Computed values

According to HSE06 on r2SCAN+rVV10 geometries, an unsupported 6-cation-layer (010) slab cleaved from ferroelectric o-Hf₀.₅Zr₀.₅O₂ (Pca21) (polar axis: c, cation order: alternating Hf/Zr planes, added O (as peroxide): 1 per face per 27 Å² cell) (remark: not checked against measurements) has a surface formation energy (mean of both faces, relative to the crystal and free O2 at 0 K) of 1.97 J/m², a relative energy (references: bulk monoclinic P21/c and free O₂, 0 K) of 611.8 meV per cation, an energy of the parent bulk crystal relative to the bulk monoclinic (P21/c) phase of 66.5 meV per cation, a ΔE per O added as peroxide (from bare film + O₂, ΔE < 0 favourable) of 0.240 eV, a size of the vacuum-level shift from one face to the other of 0.11 eV and a shift in bulk-based ionization potential from the bare-slab value (averaged over both surfaces) of 0.01 eV.
At the ωB97X-D3(BJ) level, TiCl₄ + SiCl₂ → Ti(SiCl₃)Cl₃ (insertion, gas phase) shows a reaction entropy ΔSr (298 K, 1 bar) of -163.0 J/(mol K) and a reaction zero-point energy change ΔE_ZPE of 5.1 kJ mol⁻¹.
According to scalar-relativistic LDA, the C–Hg pair (neutral atoms, isolated) (lowest-energy electronic solution found, vs. two non-interacting atoms) (remark: not checked against measurements) has an interatomic potential at 1.1 Å of 32.00 eV, an interatomic potential at 1.2 Å of 19.15 eV, an interatomic potential at 1.3 Å of 11.02 eV, an interatomic potential at 1.4 Å of 5.887 eV, an interatomic potential at 1.5 Å of 2.676 eV and an interatomic potential at 1.6 Å of 0.709 eV.
According to HSE06 ΔSCF on r2SCAN+rVV10 geometries, a Cl atom (bonded to Hf; accepting an H bond from O; Cl-Hf 2.41 Å; one of 2 alike) of intact adsorbed HfCl4 on α-cristobalite SiO2(101) with 4.9 single silanols per nm² (coverage 0.61 per nm²) (remark: not checked against measurements) has a chemical shift ΔEb of the chlorine 2p3/2 binding energy relative to chlorine bonded to hafnium in HfCl₄ vapour of -1.73 eV.